[PBE] Ni6BeSi2 (space group P-62m): D_calc = 7.32 g/cm3, cohesion energy = 5.05 eV/atom, Fermi-level density of states = 0.70 per eV per atom
[r2SCAN] CuLuSrS3 (space group #63): D_calc = 5.55 g/cm3, energy relative to the most stable decomposition products = -46 meV per atom, cohesion energy = 5.07 eV/atom
[r2SCAN] GaPtMn6 (space group #123): D_calc = 8.57 g/cm3, cohesion energy = 3.76 eV/atom, Fermi-level density of states = 0.61 per eV per atom
[r2SCAN+rVV10] KCsO (space group #216): D_calc = 4.09 g/cm3, energy relative to the most stable decomposition products = 68 meV per atom, cohesion energy = 2.65 eV/atom
[r2SCAN+U] Ca2FeCrO5 (space group Ima2): D_calc = 4.06 g/cm3, energy relative to the most stable decomposition products = 10 meV per atom
[r2SCAN+U] AcCrO3 (space group #221): D_calc = 8.88 g/cm3, energy relative to the most stable decomposition products = -164 meV per atom
[LAK] Na3AlP2 (space group Ibam): D_calc = 1.98 g/cm3, energy relative to the most stable decomposition products = -70 meV per atom [observed: density = 1.94 g/cm³ (orthorhombic, X-ray density)]
[r2SCAN+rVV10] SnAg2RaTe4 (space group #23): D_calc = 6.40 g/cm3, energy relative to the most stable decomposition products = 28 meV per atom, cohesion energy = 3.30 eV/atom
[r2SCAN+rVV10] KRaBi (space group F-43m): D_calc = 5.19 g/cm3, energy relative to the most stable decomposition products = 42 meV per atom, cohesion energy = 2.52 eV/atom
[r2SCAN+U] VO (space group P2/c): D_calc = 5.56 g/cm3, energy relative to the most stable decomposition products = 32 meV per atom [observed: VO (Fm-3m): density = 5.758 g/cm³]
[r2SCAN] TaAgF6 (space group #225): D_calc = 4.05 g/cm3, energy relative to the most stable decomposition products = 16 meV per atom, cohesion energy = 4.96 eV/atom
[r2SCAN] Cr5K2O12 (space group #216): D_calc = 2.73 g/cm3, cohesion energy = 4.92 eV/atom
[r2SCAN] EuBO3 (space group #167): D_calc = 5.53 g/cm3, energy relative to the most stable decomposition products = 62 meV per atom, cohesion energy = 6.34 eV/atom
[r2SCAN] LiNb3Ir3Ga3 (space group Imm2): D_calc = 10.72 g/cm3, cohesion energy = 5.66 eV/atom, Fermi-level density of states = 1.04 per eV per atom
[r2SCAN+U] MnICl (space group #164): D_calc = 4.01 g/cm3, energy relative to the most stable decomposition products = 44 meV per atom
[r2SCAN+rVV10] MoFePb2O6 (space group #225): D_calc = 8.85 g/cm3, energy relative to the most stable decomposition products = 44 meV per atom, cohesion energy = 5.14 eV/atom, Fermi-level density of states = 0.18 per eV per atom
[r2SCAN] NaSbS2 (space group C2/m): D_calc = 3.67 g/cm3, energy relative to the most stable decomposition products = 27 meV per atom, cohesion energy = 3.16 eV/atom [observed: NaSbS2 (β, NaCl type, high-temperature modification, Fm-3m): density = 3.54 g/cm³ (directly measured, not X-ray density)]
[r2SCAN] Be4Ir3 (space group #148): D_calc = 13.83 g/cm3, energy relative to the most stable decomposition products = 26 meV per atom, cohesion energy = 5.79 eV/atom, Fermi-level density of states = 0.23 per eV per atom
[r2SCAN] Os2GdSi2 (space group #139): D_calc = 11.69 g/cm3, cohesion energy = 6.68 eV/atom, Fermi-level density of states = 0.54 per eV per atom
[r2SCAN+rVV10] RbBBrF3 (space group #31): D_calc = 3.03 g/cm3, energy relative to the most stable decomposition products = 38 meV per atom, cohesion energy = 4.58 eV/atom
[r2SCAN] Lu2Ag2CdS5 (space group C2/m): D_calc = 6.74 g/cm3, energy relative to the most stable decomposition products = 57 meV per atom, cohesion energy = 4.35 eV/atom
[r2SCAN+rVV10] PtNaCsSb2 (space group #63): D_calc = 6.32 g/cm3, energy relative to the most stable decomposition products = 32 meV per atom, cohesion energy = 3.27 eV/atom
[r2SCAN] LuTlNa2O4 (space group #10): D_calc = 7.66 g/cm3, energy relative to the most stable decomposition products = 21 meV per atom, cohesion energy = 4.61 eV/atom
[r2SCAN+U+rVV10] Fe2NBr3 (space group #71): D_calc = 4.10 g/cm3
[r2SCAN+U] U2O5 (space group Cmcm): D_calc = 9.81 g/cm3, energy relative to the most stable decomposition products = 81 meV per atom [observed: U2O5 (orthorhombic, Pnma): density = 8.35 g/cm³ (single crystal, X-ray density, X-ray diffraction)]
[r2SCAN] rock-salt SrSe (space group #225): D_calc = 4.48 g/cm3, energy relative to the most stable decomposition products = -511 meV per atom, cohesion energy = 4.54 eV/atom [observed: density = 4.54 g/cm³, cohesive energy = 191 kcal/mol (298 K)]
[r2SCAN+rVV10] AlBeFe2Mn4 (space group #25): D_calc = 6.37 g/cm3, energy relative to the most stable decomposition products = 67 meV per atom, cohesion energy = 3.99 eV/atom, Fermi-level density of states = 0.56 per eV per atom
[r2SCAN] RhMnH2 (space group #123): D_calc = 8.28 g/cm3, energy relative to the most stable decomposition products = -3 meV per atom, cohesion energy = 3.55 eV/atom, Fermi-level density of states = 0.08 per eV per atom
[r2SCAN+rVV10] BP2 (space group #36): D_calc = 2.79 g/cm3, energy relative to the most stable decomposition products = 40 meV per atom, cohesion energy = 4.75 eV/atom
[PBEsol] RuNbAs (space group #216): D_calc = 8.69 g/cm3
[rev-vdW-DF2] HS2Br3 (space group P1): D_calc = 3.02 g/cm3
[r2SCAN] Y3Pt2AuPb3 (space group I-4m2), no spin: D_calc = 10.66 g/cm3, cohesion energy = 4.88 eV/atom, Fermi-level density of states = 0.66 per eV per atom